DFT results

An O atom (bonded to 1 In and 3 Zn; 1.62 Å from the defect) at interstitial H (charge -1; as a hydroxyl; nearest metals Zn at 2.2 Å, Zn at 2.4 Å, Zn at 2.5 Å, Zn at 2.5 Å and Zn at 2.6 Å) in amorphous In-Zn-O with In:Zn = 1:2 was studied in HSE06 on r2SCAN geometries (remark: such values missed their lab check; a learned potential made the glass; it may ionize in a larger cell; metals trap two of the electrons, and in HSE06 such forms are almost never as stable as charge +1; includes a lasting rearrangement of the glass), where its ¹⁷O QCC (C_Q) equals -2.78 MHz.
Within r²SCAN, an O atom (bonded to 3 Ga; 1.56 Å from the defect) at an O vacancy holding two H (charge +2; as one H on metal and a hydroxyl; the missing O was bonded to 3 Ga; nearest metals Ga at 1.8 Å, Ga at 1.8 Å, Ga at 2.5 Å, Ga at 3.3 Å and Ga at 3.4 Å) in amorphous Ga-Zn oxide (Ga:Zn = 5:1) (remark: such values missed their lab check; a learned potential made the glass; the sign means little, as η is near 1) is found to have a ¹⁷O QCC (C_Q) of 3.58 MHz and a quadrupole asymmetry parameter η of 0.93.
An O atom (bonded to 2 In, 1 Ga and 1 Zn; 3.07 Å from the defect) at interstitial H (charge -1; as H on metal; nearest metals In at 1.8 Å, Zn at 1.9 Å, Ga at 2.3 Å, In at 2.6 Å and In at 3.5 Å) in non-crystalline In–Ga–Zn oxide with [In]:[Ga]:[Zn] = 2:3:1 was studied in HSE06 on r2SCAN geometries (remark: such values missed their lab check; a learned potential made the glass; usually not the lowest form at this charge; includes a lasting rearrangement of the glass), where its ¹⁷O QCC (C_Q) equals 3.13 MHz.
An O atom (bonded to 3 Ga at 1.85 to 2.02 Å) in amorphous In-Ga oxide (In:Ga = 1:5) (defect-free, quenched sample 8) was studied in r²SCAN (remark: such values missed their lab check; a learned potential made the glass), where its ¹⁷O QCC (C_Q) equals 6.90 MHz and its quadrupole asymmetry parameter η equals 0.30.
An O atom (bonded to 3 In and 1 Ga; to 3 In without the defect; 2.99 Å from the defect) at interstitial H (charge -1; as H on metal; nearest metals Zn at 1.6 Å, Ga at 1.8 Å, Ga at 2.6 Å, Ga at 3.2 Å and In at 3.2 Å) in non-crystalline In–Ga–Zn oxide with [In]:[Ga]:[Zn] = 1:2:1 was studied in LAK on r2SCAN geometries (remark: such values missed their lab check; a learned potential made the glass; usually not the lowest form at this charge; includes a lasting rearrangement of the glass), where its ¹⁷O QCC (C_Q) equals 1.62 MHz.
Within HSE06 on r2SCAN geometries, an O atom (bonded to 4 In; 2.99 Å from the defect) at an O vacancy (charge +2; the missing O was bonded to 2 In and 1 Ga; nearest metals Ga at 2.1 Å, In at 2.4 Å, In at 2.4 Å, In at 3.5 Å and Ga at 3.7 Å) in non-crystalline In–Ga–Zn oxide with [In]:[Ga]:[Zn] = 3:2:1 (remark: such values missed their lab check; a learned potential made the glass) is found to have a ¹⁷O QCC (C_Q) of -1.64 MHz.
An O atom (neighbours Ga at 1.93 Å (which has 4 O), Zn at 1.95 Å (4 O), Zn at 2.00 Å (4 O), Zn at 2.11 Å (5 O); 1.43 Å from the defect) at an O vacancy (charge +2; the missing O was bonded to 1 Ga and 3 Zn; nearest metals Ga at 1.8 Å, Zn at 2.2 Å, Zn at 2.3 Å, Zn at 2.3 Å and Zn at 3.1 Å) in amorphous Ga-Zn-O with Ga:Zn = 1:2 was studied in LAK on r2SCAN geometries (remark: such values missed their lab check; a learned potential made the glass; the sign means little, as η is near 1), where its ¹⁷O QCC (C_Q) equals 2.15 MHz and its quadrupole asymmetry parameter η equals 0.91.
Within LAK on r2SCAN geometries, an O atom (bonded to 3 Ga; 3.39 Å from the defect) at an O vacancy holding two H (charge 0; as two H on metals; the missing O was bonded to 2 Ga and 1 Zn; nearest metals Ga at 1.8 Å, Ga at 2.4 Å, Zn at 2.6 Å, Ga at 3.0 Å and Ga at 3.6 Å) in amorphous In-Ga-Zn oxide (In:Ga:Zn = 1:4:1) (remark: such values missed their lab check; a learned potential made the glass; includes a lasting rearrangement of the glass) is found to have a ¹⁷O QCC (C_Q) of 5.41 MHz.
Within r²SCAN, an O atom (bonded to 5 Zn; to 4 Zn without the defect; 3.60 Å from the defect) at interstitial H (charge -1; as a hydroxyl; nearest metals Zn at 2.5 Å, Zn at 2.5 Å, Zn at 2.5 Å, Zn at 2.6 Å and Zn at 3.1 Å) in amorphous In-Zn-O with In:Zn = 1:5 (remark: such values missed their lab check; a learned potential made the glass; it may ionize in a larger cell; metals trap two of the electrons, and in HSE06 such forms are almost never as stable as charge +1) is found to have a ¹⁷O QCC (C_Q) of 2.49 MHz and a quadrupole asymmetry parameter η of 0.64.
An O atom (bonded to 3 Ga; 2.71 Å from the defect) at interstitial H (charge +1; as a hydroxyl; nearest metals Ga at 2.4 Å, Ga at 2.4 Å, Ga at 2.8 Å, Ga at 3.0 Å and Ga at 3.3 Å) in a-Ga2O3 was studied in HSE06 on r2SCAN geometries (remark: such values missed their lab check; a learned potential made the glass), where its ¹⁷O QCC (C_Q) equals 5.11 MHz.
Within LAK on r2SCAN geometries, an O atom (bonded to 4 In; 3.10 Å from the defect) at interstitial H (charge +1; as a hydroxyl; nearest metals In at 2.4 Å, In at 2.7 Å, In at 2.7 Å, In at 2.8 Å and In at 2.8 Å) in a-In2O3 (remark: such values missed their lab check; a learned potential made the glass) is found to have a ¹⁷O QCC (C_Q) of 2.02 MHz.
Within r²SCAN, an O atom (bonded to 2 In and 3 Zn; to 2 In and 4 Zn without the defect; 2.59 Å from the defect) at interstitial H (charge +1; as a hydroxyl; nearest metals Zn at 2.2 Å, In at 2.5 Å, Zn at 2.5 Å, In at 2.5 Å and In at 2.6 Å) in non-crystalline In–Ga–Zn oxide with [In]:[Ga]:[Zn] = 5:1:6 (remark: such values missed their lab check; a learned potential made the glass) is found to have a ¹⁷O QCC (C_Q) of 2.97 MHz and a quadrupole asymmetry parameter η of 0.43.